We ran r2SCAN on rhombohedral TbAu3Al7 (R-3c, No. 167) and found that its mean Bader basin volume (Tb) is 17.3 Å³, its mean Bader basin volume (Au) is 35.9 Å³ and its mean Bader basin volume (Al) is 10.2 Å³.